Calculated properties

MgCdZn2S4 (I-42m) by HSE06 -> volume 21.9 Å³ per atom
ScBN2 (R3m) by r²SCAN -> electron effective mass 1.39 electron masses
Ag3Au5Al6 (Amm2), pressurized to 2.5 GPa by EAM (force field) -> volume 17.0 Å³ per atom
Mg3MnO4 (Pmmm), +0.8% biaxial strain in the (010) plane by PBEsol+DMFT -> largest lasting moment of a d shell in the paramagnet 4.830 μB, largest instantaneous moment of a d shell 4.846 μB
Hf3Ti3CoSeS (P-6), (0001) biaxial strain, ε∥ = +1.6%, ε⊥ = 0 by r²SCAN -> density of states within about 0.2 eV of the Fermi level 0.565 states/eV per atom, energy relative to the unstrained cell 8.598 meV/atom, mean in-plane stress, positive in tension 4.949 GPa
MnFe6Al5 (Cmmm) by MACE-MPA-0 (machine-learned potential) (remark: without LO-TO splitting) -> highest zone-center phonon 350 cm⁻¹
ZrTi4S10 (P-3m1) by rVV10 -> bulk modulus 41 GPa
Ga7P4Sb3 (R3m), (11-20) biaxial strain, ε∥ = +1.5%, ε⊥ = 0 by r²SCAN -> calculated band gap 0.00 eV
LaIrCoO6 (P312) by HSE06 (remark: doubtful: it includes the strain energy of another functional's geometry) -> formation energy -1.64 eV per atom
CdZrN2 (I4_1/amd) by PET-OMAD-S (machine-learned potential) -> volume 12.6 Å³ per atom
NaNbS2 (P-6m2), -3% biaxial strain in the (0001) plane by r2SCAN+D3(BJ) -> electron effective mass 0.49 electron masses
wurtzite MgTe, -4.5% axial strain along [11-20] at fixed cross-section by r2SCAN+D3(BJ) -> calculated band gap 3.22 eV; vs experiment: unstrained MgTe (β, wurtzite, P63mc): band gap = 3.49 eV (direct)
IrCo2Cu2Al (Imm2) by HSE06 (remark: doubtful) -> lowest optical phonon at the zone centre (negative if imaginary) -652.9 cm⁻¹
VW2 (I4/mmm) by TPSS -> density of states within about 0.2 eV of the Fermi level 0.449 states/eV per atom, mean Fermi velocity 6.855 10⁵ m/s
Cd6S5Te (R3) by Stillinger-Weber (force field) -> volume 26.2 Å³ per atom
HfMoSn2Se8 (C2/m) by r2SCAN+rVV10 -> lattice constant a 12.10 Å, lattice constant b 7.428 Å, lattice constant c 8.979 Å, density 6.307 g/cm³, mean distance to the nearest neighbour 2.630 Å, β of the conventional cell 131.7 °
RbPbBi (P6_3mc), at the lattice parameters of RbSnBi by SevenNet-0 (machine-learned potential) -> bulk modulus 14 GPa
Co2PdSiO4 (Fmm2), -1.5% biaxial strain in the (001) plane by mBEEF -> calculated band gap 0.65 eV
Ni3In2 (P-3m1) by PET-OMat-S (machine-learned potential) -> elastic constant C44 41.89 GPa, Poisson's ratio (Hill average) 0.406, longitudinal speed of sound in a polycrystal 4.061 km/s, transverse speed of sound in a polycrystal 1.617 km/s, elastic Debye temperature 216.7 K
Hf3Ni (Cmcm) by PBEsol -> volume 18.6 Å³ per atom
BaLaFeSnO6 (Pc), magnetic ordering: ferromagnetic by M06-2X -> magnetic moment 0.50 μB per atom
Al2TeSe (P3m1) by HSE06+D3 -> volume 28.4 Å³ per atom
NbMo3S2Se6 (P-6m2) by MS0 -> density of states within about 0.4 eV of the Fermi level 0.188 states/eV per atom
Ag2CdSnSTe3 (Cc) by PBEsol -> shear modulus (Hill average) 13.65 GPa, Young's modulus (Hill average) 37.21 GPa, Poisson's ratio (Hill average) 0.363, longitudinal speed of sound in a polycrystal 3.275 km/s, transverse speed of sound in a polycrystal 1.519 km/s, elastic Debye temperature 163.5 K
BaGa2Se4 (Cccm), (010)-plane biaxial strain: +2.25% by r²SCAN -> lattice constant a 6.443 Å, lattice constant b 11.22 Å, lattice constant c 11.72 Å, density 4.646 g/cm³, mean distance to the nearest neighbour 2.567 Å, shortest distance from Ba to its first shell of neighbours 3.415 Å; vs experiment: unstrained BaGa2Se4 (SrAl2Se4 type, Cccm): density = 4.78 g/cm³ (directly measured density)
BaAu2P4 (Fddd), pressurized to 2 GPa by HSE06 -> calculated band gap 0.71 eV
SnSi7C3Ge5 (R3m) by PET-OMat-S (machine-learned potential) -> bulk modulus 88 GPa
In2Mg2O5 (P-3m1) by LDA (remark: doubtful: it includes the strain energy of another functional's geometry) -> formation energy -2.29 eV per atom
VSiC2 (R3m) by rSCAN -> formation energy -0.02 eV per atom
TiPt3Cu2 (Cmmm) by HSE06 -> lowest optical phonon at the zone centre (negative if imaginary) 88.18 cm⁻¹
WMoSTe3 (P3m1) by vdW-DF-cx -> calculated band gap 0.00 eV
YPd2Zn (P6_3/mmc) by rMS-RPBEl -> formation energy -0.80 eV per atom